| formula | functional | remark | reaction enthalpy at 298 K [kJ/mol] |
|---|---|---|---|
| gas-phase reaction Ru(EtCp)2 → Ru(cyclo[C(CH2)CHCHCHCH])(EtCp) + CH3 | rev-vdW-DF2//PBE0-D3(BJ) | not checked against measurements | 320.3 |